DFT results

Calculations on holes in Bi3NbO7 (C2221) with r2SCAN with spin–orbit coupling yield a thermoelectric power (TEP) at 900 K with doping of 1e+18 per cubic centimetre of 797 μV/K, a thermoelectric power (TEP) at 900 K with doping of 1e+19 per cubic centimetre of 599 μV/K, a thermoelectric power (TEP) at 900 K with doping of 1e+20 per cubic centimetre of 401 μV/K and a thermoelectric power (TEP) at 900 K with doping of 1e+21 per cubic centimetre of 202 μV/K.
With HSE06 with spin–orbit coupling, we obtain for electrons in Hf(SeO3)2 (P21/c) a thermoelectric power (TEP) at 900 K with doping of 1e+18 per cubic centimetre of -723 μV/K, a thermoelectric power (TEP) at 900 K with doping of 1e+19 per cubic centimetre of -525 μV/K, a thermoelectric power (TEP) at 900 K with doping of 1e+20 per cubic centimetre of -330 μV/K and a thermoelectric power (TEP) at 900 K with doping of 1e+21 per cubic centimetre of -153 μV/K.
With r2SCAN with spin–orbit coupling, we obtain for conduction electrons in monoclinic BaAl2P2 (barium aluminum phosphide) (P2_1/c, no. 14) (remark: The undoped crystal's own electrons and holes change the coefficient by 10 μV/K or more up to 10¹⁸ per cm³ at 900 K, and the second set's often at heavier doping and lower temperature too. Those values hang on the gap, and on giving electrons and holes the same relaxation time. r2SCAN usually makes a gap too narrow. HSE06 gives these bands a gap of 1.56 eV) a thermoelectric power (TEP) at 900 K with doping of 1e+18 per cubic centimetre of -704 μV/K, a thermoelectric power (TEP) at 900 K with doping of 1e+19 per cubic centimetre of -525 μV/K, a thermoelectric power (TEP) at 900 K with doping of 1e+20 per cubic centimetre of -329 μV/K and a thermoelectric power (TEP) at 900 K with doping of 1e+21 per cubic centimetre of -148 μV/K.
With HSE06 with spin–orbit coupling, we obtain for holes in the valence band of hexagonal CuS a thermoelectric power (TEP) at 900 K with doping of 1e+18 per cubic centimetre of 15 μV/K, a thermoelectric power (TEP) at 900 K with doping of 1e+19 per cubic centimetre of 15 μV/K, a thermoelectric power (TEP) at 900 K with doping of 1e+20 per cubic centimetre of 15 μV/K and a thermoelectric power (TEP) at 900 K with doping of 1e+21 per cubic centimetre of 12 μV/K.
With HSE06 with spin–orbit coupling, we obtain for holes in the valence band of terlinguaite (Hg2OCl) a thermoelectric power (TEP) at 900 K with doping of 1e+18 per cubic centimetre of 736 μV/K, a thermoelectric power (TEP) at 900 K with doping of 1e+19 per cubic centimetre of 538 μV/K, a thermoelectric power (TEP) at 900 K with doping of 1e+20 per cubic centimetre of 341 μV/K and a thermoelectric power (TEP) at 900 K with doping of 1e+21 per cubic centimetre of 151 μV/K.
With r2SCAN with spin–orbit coupling, we obtain for conduction electrons in orthorhombic La-Co-Al compound LaCoAl4 (Pmma, no. 51) (remark: The undoped crystal's own electrons and holes change the coefficient by 10 μV/K or more up to 10²¹ per cm³ at 300 K, up to 10²¹ at 600 K and up to 10²¹ at 900 K, and the second set's often at heavier doping and lower temperature too. Those values hang on the overlap, and on giving electrons and holes the same relaxation time. HSE06 gives these bands no gap) a thermoelectric power (TEP) at 900 K with doping of 1e+18 per cubic centimetre of -8 μV/K, a thermoelectric power (TEP) at 900 K with doping of 1e+19 per cubic centimetre of -9 μV/K, a thermoelectric power (TEP) at 900 K with doping of 1e+20 per cubic centimetre of -12 μV/K and a thermoelectric power (TEP) at 900 K with doping of 1e+21 per cubic centimetre of -35 μV/K.
With r2SCAN with spin–orbit coupling, we obtain for conduction electrons in monoclinic HfTi2O6 (hafnium titanium oxide) (C2/m, no. 12) a thermoelectric power (TEP) at 900 K with doping of 1e+18 per cubic centimetre of -761 μV/K, a thermoelectric power (TEP) at 900 K with doping of 1e+19 per cubic centimetre of -563 μV/K, a thermoelectric power (TEP) at 900 K with doping of 1e+20 per cubic centimetre of -366 μV/K and a thermoelectric power (TEP) at 900 K with doping of 1e+21 per cubic centimetre of -181 μV/K.
Calculations on holes in the valence band of tetragonal Li4RhH5 (lithium rhodium hydride) (I4/mmm, no. 139) with r2SCAN with spin–orbit coupling (remark: The undoped crystal's own electrons and holes change the coefficient by 10 μV/K or more up to 10²¹ per cm³ at 300 K, up to 10²¹ at 600 K and up to 10²¹ at 900 K, and the second set's often at heavier doping and lower temperature too. Those values, of which some even have their sign reversed, hang on the overlap, and on giving electrons and holes the same relaxation time. r2SCAN can close a real gap) yield a thermoelectric power (TEP) at 900 K with doping of 1e+18 per cubic centimetre of -2 μV/K, a thermoelectric power (TEP) at 900 K with doping of 1e+19 per cubic centimetre of -2 μV/K, a thermoelectric power (TEP) at 900 K with doping of 1e+20 per cubic centimetre of -2 μV/K and a thermoelectric power (TEP) at 900 K with doping of 1e+21 per cubic centimetre of -3 μV/K.
Calculations on holes in the valence band of orthorhombic Cs2Ni3Se4 (cesium nickel selenide) (Fmmm, no. 69) with r2SCAN with spin–orbit coupling (remark: The undoped crystal's own electrons and holes change the coefficient by 10 μV/K or more up to 10¹⁸ per cm³ at 600 K and up to 10¹⁹ at 900 K, and the second set's often at heavier doping and lower temperature too. Those values, of which some even have their sign reversed, hang on the gap, and on giving electrons and holes the same relaxation time. r2SCAN usually makes a gap too narrow. HSE06 gives these bands a gap of 1.93 eV) yield a thermoelectric power (TEP) at 900 K with doping of 1e+18 per cubic centimetre of -150 μV/K, a thermoelectric power (TEP) at 900 K with doping of 1e+19 per cubic centimetre of 239 μV/K, a thermoelectric power (TEP) at 900 K with doping of 1e+20 per cubic centimetre of 341 μV/K and a thermoelectric power (TEP) at 900 K with doping of 1e+21 per cubic centimetre of 147 μV/K.
With HSE06 with spin–orbit coupling, we obtain for holes in CaPdBN (P4/nmm) a thermoelectric power (TEP) at 900 K with doping of 1e+18 per cubic centimetre of -21 μV/K, a thermoelectric power (TEP) at 900 K with doping of 1e+19 per cubic centimetre of -16 μV/K, a thermoelectric power (TEP) at 900 K with doping of 1e+20 per cubic centimetre of 37 μV/K and a thermoelectric power (TEP) at 900 K with doping of 1e+21 per cubic centimetre of 104 μV/K.
With HSE06 with spin–orbit coupling, we obtain for holes in C2H8Li2N10O3 (P-1) (remark: The holes are so heavy that they may hop rather than move in bands, which the calculation assumes) a thermoelectric power (TEP) at 900 K with doping of 1e+18 per cubic centimetre of 778 μV/K, a thermoelectric power (TEP) at 900 K with doping of 1e+19 per cubic centimetre of 580 μV/K, a thermoelectric power (TEP) at 900 K with doping of 1e+20 per cubic centimetre of 381 μV/K and a thermoelectric power (TEP) at 900 K with doping of 1e+21 per cubic centimetre of 180 μV/K.
Calculations on holes in the valence band of monoclinic Ba2Cu2ZrS5 (barium copper zirconium sulfide) (C2/m, no. 12) with HSE06 with spin–orbit coupling yield a thermoelectric power (TEP) at 900 K with doping of 1e+18 per cubic centimetre of 501 μV/K, a thermoelectric power (TEP) at 900 K with doping of 1e+19 per cubic centimetre of 494 μV/K, a thermoelectric power (TEP) at 900 K with doping of 1e+20 per cubic centimetre of 304 μV/K and a thermoelectric power (TEP) at 900 K with doping of 1e+21 per cubic centimetre of 135 μV/K.
Calculations on conduction electrons in orthorhombic PdPS (Pbcn, no. 60) with r2SCAN with spin–orbit coupling (remark: The undoped crystal's own electrons and holes change the coefficient by 10 μV/K or more up to 10¹⁸ per cm³ at 900 K, and the second set's often at heavier doping and lower temperature too. Those values hang on the gap, and on giving electrons and holes the same relaxation time. r2SCAN usually makes a gap too narrow. HSE06 gives these bands a gap of 1.80 eV) yield a thermoelectric power (TEP) at 900 K with doping of 1e+18 per cubic centimetre of -456 μV/K, a thermoelectric power (TEP) at 900 K with doping of 1e+19 per cubic centimetre of -516 μV/K, a thermoelectric power (TEP) at 900 K with doping of 1e+20 per cubic centimetre of -328 μV/K and a thermoelectric power (TEP) at 900 K with doping of 1e+21 per cubic centimetre of -144 μV/K.
With r2SCAN with spin–orbit coupling, we obtain for conduction electrons in tetragonal MgIn2Te4 (magnesium indium telluride) (I-4, no. 82) a thermoelectric power (TEP) at 900 K with doping of 1e+18 per cubic centimetre of -642 μV/K, a thermoelectric power (TEP) at 900 K with doping of 1e+19 per cubic centimetre of -447 μV/K, a thermoelectric power (TEP) at 900 K with doping of 1e+20 per cubic centimetre of -269 μV/K and a thermoelectric power (TEP) at 900 K with doping of 1e+21 per cubic centimetre of -128 μV/K.
With r2SCAN with spin–orbit coupling, we obtain for conduction electrons in orthorhombic SrMgF4 (strontium magnesium fluoride) (Cmc2_1, no. 36) a thermoelectric power (TEP) at 900 K with doping of 1e+18 per cubic centimetre of -564 μV/K, a thermoelectric power (TEP) at 900 K with doping of 1e+19 per cubic centimetre of -367 μV/K and a thermoelectric power (TEP) at 900 K with doping of 1e+20 per cubic centimetre of -180 μV/K.
With r2SCAN with spin–orbit coupling, we obtain for holes in the valence band of AgNO3 phase II a thermoelectric power (TEP) at 900 K with doping of 1e+18 per cubic centimetre of 760 μV/K, a thermoelectric power (TEP) at 900 K with doping of 1e+19 per cubic centimetre of 562 μV/K, a thermoelectric power (TEP) at 900 K with doping of 1e+20 per cubic centimetre of 364 μV/K and a thermoelectric power (TEP) at 900 K with doping of 1e+21 per cubic centimetre of 174 μV/K.
With r2SCAN with spin–orbit coupling, we obtain for holes in the valence band of orthorhombic DyAsS (Pnma, no. 62) (remark: The undoped crystal's own electrons and holes change the coefficient by 10 μV/K or more up to 10¹⁹ per cm³ at 300 K, up to 10¹⁹ at 600 K and up to 10²⁰ at 900 K, and the second set's often at heavier doping and lower temperature too. Those values, of which some even have their sign reversed, hang on the gap, and on giving electrons and holes the same relaxation time. r2SCAN usually makes a gap too narrow. In the DFT code and without spin-orbit coupling, HSE06 gives these bands a gap of 0.03 eV) a thermoelectric power (TEP) at 900 K with doping of 1e+18 per cubic centimetre of -69 μV/K, a thermoelectric power (TEP) at 900 K with doping of 1e+19 per cubic centimetre of -47 μV/K, a thermoelectric power (TEP) at 900 K with doping of 1e+20 per cubic centimetre of 85 μV/K and a thermoelectric power (TEP) at 900 K with doping of 1e+21 per cubic centimetre of 94 μV/K.
With r2SCAN with spin–orbit coupling, we obtain for conduction electrons in orthorhombic TaCoSi (tantalum cobalt silicide) (Pnma, no. 62) (remark: The undoped crystal's own electrons and holes change the coefficient by 10 μV/K or more up to 10²¹ per cm³ at 300 K, up to 10²¹ at 600 K and up to 10²¹ at 900 K, and the second set's often at heavier doping and lower temperature too. Those values, of which some even have their sign reversed, hang on the overlap, and on giving electrons and holes the same relaxation time. HSE06 gives these bands no gap) a thermoelectric power (TEP) at 900 K with doping of 1e+18 per cubic centimetre of -8 μV/K, a thermoelectric power (TEP) at 900 K with doping of 1e+19 per cubic centimetre of -9 μV/K, a thermoelectric power (TEP) at 900 K with doping of 1e+20 per cubic centimetre of -10 μV/K and a thermoelectric power (TEP) at 900 K with doping of 1e+21 per cubic centimetre of -23 μV/K.
With HSE06 with spin–orbit coupling, we obtain for conduction electrons in monoclinic Ag3SnP7 (silver tin phosphide) (P2_1/m, no. 11) a thermoelectric power (TEP) at 900 K with doping of 1e+18 per cubic centimetre of -617 μV/K, a thermoelectric power (TEP) at 900 K with doping of 1e+19 per cubic centimetre of -446 μV/K, a thermoelectric power (TEP) at 900 K with doping of 1e+20 per cubic centimetre of -255 μV/K and a thermoelectric power (TEP) at 900 K with doping of 1e+21 per cubic centimetre of -91 μV/K.
With HSE06 with spin–orbit coupling, we obtain for electrons in BaO2 (C2/c) a thermoelectric power (TEP) at 900 K with doping of 1e+18 per cubic centimetre of -684 μV/K, a thermoelectric power (TEP) at 900 K with doping of 1e+19 per cubic centimetre of -486 μV/K, a thermoelectric power (TEP) at 900 K with doping of 1e+20 per cubic centimetre of -292 μV/K and a thermoelectric power (TEP) at 900 K with doping of 1e+21 per cubic centimetre of -131 μV/K.
With r2SCAN with spin–orbit coupling, we obtain for holes in PtGeSe (Pca21) (remark: The undoped crystal's own electrons and holes change the coefficient by 10 μV/K or more up to 10¹⁸ per cm³ at 600 K and up to 10¹⁹ at 900 K, and the second set's often at heavier doping and lower temperature too. Those values, of which some even have their sign reversed, hang on the gap, and on giving electrons and holes the same relaxation time. r2SCAN usually makes a gap too narrow. HSE06 gives these bands a gap of 0.86 eV) a thermoelectric power (TEP) at 900 K with doping of 1e+18 per cubic centimetre of -5 μV/K, a thermoelectric power (TEP) at 900 K with doping of 1e+19 per cubic centimetre of 422 μV/K, a thermoelectric power (TEP) at 900 K with doping of 1e+20 per cubic centimetre of 318 μV/K and a thermoelectric power (TEP) at 900 K with doping of 1e+21 per cubic centimetre of 141 μV/K.
With HSE06 with spin–orbit coupling, we obtain for holes in RbPbPS4 (P212121) a thermoelectric power (TEP) at 900 K with doping of 1e+18 per cubic centimetre of 789 μV/K, a thermoelectric power (TEP) at 900 K with doping of 1e+19 per cubic centimetre of 590 μV/K, a thermoelectric power (TEP) at 900 K with doping of 1e+20 per cubic centimetre of 392 μV/K and a thermoelectric power (TEP) at 900 K with doping of 1e+21 per cubic centimetre of 195 μV/K.
Calculations on electrons in LaAsO4 (I41/a) with HSE06 with spin–orbit coupling yield a thermoelectric power (TEP) at 900 K with doping of 1e+18 per cubic centimetre of -768 μV/K, a thermoelectric power (TEP) at 900 K with doping of 1e+19 per cubic centimetre of -570 μV/K, a thermoelectric power (TEP) at 900 K with doping of 1e+20 per cubic centimetre of -374 μV/K and a thermoelectric power (TEP) at 900 K with doping of 1e+21 per cubic centimetre of -186 μV/K.
With r2SCAN with spin–orbit coupling, we obtain for holes in the valence band of orthorhombic La4O4Se2S (Amm2, no. 38) a thermoelectric power (TEP) at 900 K with doping of 1e+18 per cubic centimetre of 767 μV/K, a thermoelectric power (TEP) at 900 K with doping of 1e+19 per cubic centimetre of 568 μV/K, a thermoelectric power (TEP) at 900 K with doping of 1e+20 per cubic centimetre of 372 μV/K and a thermoelectric power (TEP) at 900 K with doping of 1e+21 per cubic centimetre of 179 μV/K.
With r2SCAN with spin–orbit coupling, we obtain for conduction electrons in hexagonal KAs4O6(N3) (P6/mmm, no. 191) a thermoelectric power (TEP) at 900 K with doping of 1e+18 per cubic centimetre of -616 μV/K, a thermoelectric power (TEP) at 900 K with doping of 1e+19 per cubic centimetre of -420 μV/K, a thermoelectric power (TEP) at 900 K with doping of 1e+20 per cubic centimetre of -241 μV/K and a thermoelectric power (TEP) at 900 K with doping of 1e+21 per cubic centimetre of -132 μV/K.
With HSE06 with spin–orbit coupling, we obtain for conduction electrons in monoclinic InGeO3 (C2/c, no. 15) a thermoelectric power (TEP) at 900 K with doping of 1e+18 per cubic centimetre of -754 μV/K, a thermoelectric power (TEP) at 900 K with doping of 1e+19 per cubic centimetre of -555 μV/K, a thermoelectric power (TEP) at 900 K with doping of 1e+20 per cubic centimetre of -358 μV/K and a thermoelectric power (TEP) at 900 K with doping of 1e+21 per cubic centimetre of -163 μV/K.
With r2SCAN with spin–orbit coupling, we obtain for conduction electrons in monoclinic C8H7CuO2S (Pc, no. 7) (remark: The undoped crystal's own electrons and holes change the coefficient by 10 μV/K or more up to 10¹⁸ per cm³ at 900 K, and the second set's often at heavier doping and lower temperature too. Those values hang on the gap, and on giving electrons and holes the same relaxation time. r2SCAN usually makes a gap too narrow. HSE06 gives these bands a gap of 2.22 eV) a thermoelectric power (TEP) at 900 K with doping of 1e+18 per cubic centimetre of -655 μV/K, a thermoelectric power (TEP) at 900 K with doping of 1e+19 per cubic centimetre of -467 μV/K, a thermoelectric power (TEP) at 900 K with doping of 1e+20 per cubic centimetre of -274 μV/K and a thermoelectric power (TEP) at 900 K with doping of 1e+21 per cubic centimetre of -115 μV/K.
With HSE06 with spin–orbit coupling, we obtain for holes in the valence band of monoclinic LiOH·H2O (C2/m, no. 12) a thermoelectric power (TEP) at 900 K with doping of 1e+18 per cubic centimetre of 881 μV/K, a thermoelectric power (TEP) at 900 K with doping of 1e+19 per cubic centimetre of 683 μV/K, a thermoelectric power (TEP) at 900 K with doping of 1e+20 per cubic centimetre of 485 μV/K and a thermoelectric power (TEP) at 900 K with doping of 1e+21 per cubic centimetre of 287 μV/K.
Calculations on holes in the valence band of orthorhombic Ga2GeO4 (Ama2, no. 40) with HSE06 with spin–orbit coupling yield a thermoelectric power (TEP) at 900 K with doping of 1e+18 per cubic centimetre of 810 μV/K, a thermoelectric power (TEP) at 900 K with doping of 1e+19 per cubic centimetre of 611 μV/K, a thermoelectric power (TEP) at 900 K with doping of 1e+20 per cubic centimetre of 413 μV/K and a thermoelectric power (TEP) at 900 K with doping of 1e+21 per cubic centimetre of 216 μV/K.
Calculations on electrons in Ba3Sc2S6 (I4/mmm) with HSE06 with spin–orbit coupling yield a thermoelectric power (TEP) at 900 K with doping of 1e+18 per cubic centimetre of -614 μV/K, a thermoelectric power (TEP) at 900 K with doping of 1e+19 per cubic centimetre of -416 μV/K, a thermoelectric power (TEP) at 900 K with doping of 1e+20 per cubic centimetre of -218 μV/K and a thermoelectric power (TEP) at 900 K with doping of 1e+21 per cubic centimetre of -67 μV/K.
Calculations on holes in PdBr2 (C2/c) with r2SCAN with spin–orbit coupling (remark: The undoped crystal's own electrons and holes change the coefficient by 10 μV/K or more up to 10¹⁸ per cm³ at 600 K and up to 10¹⁹ at 900 K, and the second set's often at heavier doping and lower temperature too. Those values, of which some even have their sign reversed, hang on the gap, and on giving electrons and holes the same relaxation time. r2SCAN usually makes a gap too narrow. HSE06 gives these bands a gap of 1.84 eV) yield a thermoelectric power (TEP) at 900 K with doping of 1e+18 per cubic centimetre of -302 μV/K, a thermoelectric power (TEP) at 900 K with doping of 1e+19 per cubic centimetre of 188 μV/K, a thermoelectric power (TEP) at 900 K with doping of 1e+20 per cubic centimetre of 380 μV/K and a thermoelectric power (TEP) at 900 K with doping of 1e+21 per cubic centimetre of 201 μV/K.
With HSE06 with spin–orbit coupling, we obtain for holes in Bi2Se2S (R-3m) a thermoelectric power (TEP) at 900 K with doping of 1e+18 per cubic centimetre of -38 μV/K, a thermoelectric power (TEP) at 900 K with doping of 1e+19 per cubic centimetre of 138 μV/K, a thermoelectric power (TEP) at 900 K with doping of 1e+20 per cubic centimetre of 238 μV/K and a thermoelectric power (TEP) at 900 K with doping of 1e+21 per cubic centimetre of 121 μV/K.